With rev-vdW-DF2, we obtain for SiCl adsorbed on the Si-terminated C54-TiSi$_2$(111) surface precovered with 17.6 Si atoms/nm² (1.36 nm² cell) (remark: the surface itself rearranges; the layer rearranges into a lower form than its reference; an adsorbed state may be short-lived; the layer has a lower arrangement that the search missed; the search may have missed a lower arrangement of the layer) a net charge of the adsorbed species by Bader analysis of -0.06 e, an adsorbate-induced work function change of 0.27 eV and a highest harmonic vibrational frequency of the adsorbate of 496 cm^-1.